Calculated properties

Formula; System; Method; Remark; Result
CH2C* on mixed Ru/Si-terminated RuSi(110) (CsCl structure); -; rev-vdW-DF2; -; "shortest bond from adsorbate C to surface Si 1.84 Å; shortest bond from adsorbate C to surface Ru 2.07 Å; C-C bond length within the adsorbate 1.40 Å; longest C-H bond length within the adsorbate 1.10 Å"
non-crystalline Si3N4 with 4.3 surface NH2 and 4.3 surface NH per square nanometer; "reaction N-H* + HfCp(NMe2)3 → N-Hf(C5H5)(NMe2)2* + HNMe2 (HfCp(NMe2)3 = (cyclopentadienyl)tris(dimethylamido)hafnium) at a full inhibitor layer of acetylacetone (enol) (bound by Hacac + NH2* → C5H7O2* + NH3; 3.4 per nm²), 1.16 nm² surface unit cell"; r2SCAN+rVV10; "not checked against measurements; from a constrained structure, not a true saddle; its edge-sharing tetrahedra may be unusually reactive; one patch of a glass that a learned potential made; the slab has a lower form"; "transition-state energy (relative to the separated reactants) 7.15 eV; activation barrier (from the adsorbed state) 7.85 eV; shift of the transition-state energy by the inhibitor (inhibited less uninhibited surface, each at its best site) 7.63 eV"
rutile TiO2 with 1 Mg for Ti and 1 O vacancy in 8 formula units; lowest arrangement found, (110) film clamped to the lattice of RuO2, space group P1, the ideal rutile cell's axes a ≤ b; LDA; "the same calculation in PBEsol on the r2SCAN+rVV10 structure missed its lab check; for one orientation of the dopants"; "optical permittivity along a 6.25; optical permittivity along b 6.32; optical permittivity along c 6.84"
hydroxyl-terminated m-HfO2 (-111), 2.3 terminal plus 2.3 bridging OH per nm², at a HF coverage of 4.6 per nm²; reaction HF(g) → HF(surface, split or whole), surface unit cell of 1.31 nm²; (RPA+rSE)@PBEsol//r2SCAN+rVV10; "not checked against measurements; a rebuilt layer, which a real surface needn't reach; rSE may overbind here"; mean reaction energy (from zero up to this coverage) -1.80 eV